Relaxed structures from a DFT study of the gas-phase abstraction NbH3Cp2 + NH2 → NbH2Cp2 + NH3

They can include metastable forms and fragments. Learned potentials proposed many of the starting structures.

The reactants' complex (10 C, 15 H, 1 N and 1 Nb atoms, doublet), relaxed in ωB97X-D3(BJ):
27
pbc="F F F"
Nb 0.188 0.164 -0.122
C 1.326 -1.894 -0.538
H 2.403 -1.945 -0.677
C 0.356 -1.715 -1.555
H 0.561 -1.584 -2.616
C -0.936 -1.754 -0.947
H -1.89 -1.659 -1.465
C -0.763 -1.963 0.443
H -1.547 -2.069 1.19
C 0.635 -2.02 0.703
H 1.088 -2.174 1.68
C 0.18 2.537 -0.04
H 0.542 3.065 0.839
C -1.166 2.132 -0.276
H -2.011 2.304 0.387
C -1.207 1.473 -1.528
H -2.091 1.037 -1.993
C 0.109 1.494 -2.084
H 0.404 1.08 -3.047
C 0.961 2.167 -1.173
H 2.018 2.377 -1.316
H 1.897 0.346 0.025
H 0.889 0.49 1.444
H -0.905 0.293 1.211
N -0.408 -1.148 3.795
H -0.223 -0.484 3.028
H -0.41 -0.551 4.631
